Calculated properties

Ti2Mn3Al [No. 194] | linear response in PBEsol | electron-phonon coupling constant λ 0.38
CoPd2Te2 [No. 5] | linear response in PBEsol | electron-phonon coupling constant λ 0.39
Ta3MoMn4 [No. 229] | linear response in PBEsol | electron-phonon coupling constant λ 0.34